Simulation summary

NiAs-type ScTe (space group #194), (10$\bar{1}$0) in-plane biaxial strain of -0.5% | DFT (r2SCAN) | optical reflectance for 589 nm light 21.31 % | n at 589 nm 1.807 | k at 589 nm 1.143 | n at 193 nm 1.964 | k at 193 nm 2.295
rhombohedral MoCs$_{3}$O$_{3}$Cl$_{3}$ (space group #146) | hybrid DFT (HSE06) (remark: doubtful) | electron band mass 5.04 m_0
CrFeB2 (space group Cmcm) | PET-OMat-S (machine-learned potential) | volume 8.3 Å3/atom
trigonal Mg$_{2}$Sn$_{2}$SSe$_{3}$ (space group #156) | PET-OMAD-S (machine-learned potential) (remark: without LO-TO splitting) | maximum zone-center phonon frequency (no LO-TO splitting) 345 cm^-1
monoclinic Ni$_{5}$Co$_{5}$Fe$_{2}$ (space group #12) | PET-OMat-S (machine-learned potential) | isotropic shear modulus μ (Hill approximation) 86.40 GPa | VRH-averaged elastic modulus E 223.7 GPa | Poisson's ratio (Voigt–Reuss–Hill average) 0.294 | longitudinal sound speed in the polycrystalline material 5.791 km s⁻¹ | aggregate shear-wave velocity V$_{S}$ 3.126 km s⁻¹ | θ$_{D}$ from elastic constants 467.8 K
tetragonal Bi$_{2}$CuInO$_{2}$S$_{2}$ (space group #115), in the unit cell of LiCuBi$_{2}$O$_{2}$S$_{2}$ | r²SCAN+D3(BJ) | average nearest-neighbor distance 2.450 Å | average nearest-neighbor distance at the 4-coordinate In site 2.622 Å
trigonal CrIrTlO$_{6}$ (space group #149) | DFT (PBEsol) (remark: doubtful) | DOS within ~0.2 eV of E$_{F}$ 0.572 states/eV per atom | max. atomic spin moment m$_{s}$ 1.342 μ_B
orthorhombic Si$_{2}$CN$_{4}$ (space group #41), (010) in-plane biaxial strain of -3% | hybrid DFT (HSE06) (remark: doubtful) | hole effective mass (harmonic mean over directions) 2.140 m_0
orthorhombic Cd$_{2}$Ni$_{3}$Pt$_{3}$ (space group #47), ferromagnetic | DFT (r2SCAN) | calculated E$_{gap}$ 0.00 eV
tetragonal Ni$_{12}$Fe$_{3}$Mn (space group #123), in the unit cell of MnPd$_{3}$Ni$_{12}$ | r²SCAN+rVV10 | net spin moment 1.38 μ_B/atom
tetragonal CoV$_{5}$Si$_{2}$ (space group #115) | DFT (LDA) | DOS within ~0.2 eV of E$_{F}$ 0.793 states/eV per atom
VRuNiPt (space group Pmmm) | OFR2 | DOS within ~0.2 eV of E$_{F}$ 0.973 states/eV per atom | mean Fermi velocity ⟨v$_{F}$⟩ 2.694 10⁵ m/s
Xe (space group P63/mmc) | rVV10 | calculated direct band gap 5.737 eV [experimental value: Xe (fcc, Fm-3m): band gap 9.3 eV]
PtCuPTe2 (space group Cmc21) | hybrid DFT (HSE06) (remark: doubtful: it includes the strain energy of another functional's geometry) | formation enthalpy -0.33 eV/atom
triclinic ZrCaSiGeO$_{7}$ (space group #1) | HSEsol | calculated direct band gap 6.373 eV
orthorhombic Ni$_{2}$Pt$_{3}$GeSi$_{4}$ (space group #38) | DFT (r2SCAN) | formation enthalpy -0.30 eV/atom
orthorhombic Au$_{4}$HfScSi$_{2}$ (space group #38) | DFT (LDA) | DOS within ~0.2 eV of E$_{F}$ 0.313 states/eV per atom
orthorhombic MnCuIn$_{2}$S$_{4}$ (space group #38) | DFT (PBEsol) | volume 21.8 Å3/atom
CoPd2PtTe6 (space group R-3), at 0.5 GPa | r²SCAN+rVV10 | volume 22.7 Å3/atom
cubic Pd$_{3}$Si (space group #221) | rev-vdW-DF2 (remark: without LO-TO splitting) | maximum zone-center phonon frequency (no LO-TO splitting) 240 cm^-1
monoclinic IrCuBr$_{6}$ (space group #12) | PBEsol+DMFT | calculated E$_{gap}$ 0.00 eV
trigonal AuAcTeO$_{6}$ (space group #149) | SevenNet-l3i5 (machine-learned potential) | lowest zone-centre optic mode frequency (negative when imaginary) -168.3 cm^-1
LaB4C4 (space group P-6m2) | N12 | formation enthalpy -0.13 eV/atom
orthorhombic HfSrBaS$_{4}$ (space group #65), (001) in-plane biaxial strain of +0.5% | DFT (r2SCAN) (remark: doubtful) | electron band mass 0.27 m_0